DFT results

Task: estimate the revTPSS result for Fe2 Mn3 Pt1 in P-3m1, #164 (biaxial ε_∥ = -2.4%, (0001) plane).
Answer: DOS within ~0.2 eV of E_F 0.686 states/eV per atom, spin polarization near the Fermi level 76.55 % and highest spin moment of any atom 2.755 μ_B

Task: estimate the LDA result for Al1 Fe3 Ge2 in P6/mmm, #191.
Answer: DOS within ~0.2 eV of E_F 0.602 states/eV per atom, spin polarization near the Fermi level -57.91 % and highest spin moment of any atom 1.437 μ_B

Q: What does TASK give for Nb2TiTa2C5 in R3m?
A: The DOS within ~0.2 eV of E_F is 0.281 states/eV per atom.

Task: estimate the SG4 result for Cu1 Pd1 Sn6 in R-3, #148 (at the lattice parameters of CuAuSn6).
Answer: DOS within ~0.2 eV of E_F 0.467 states/eV per atom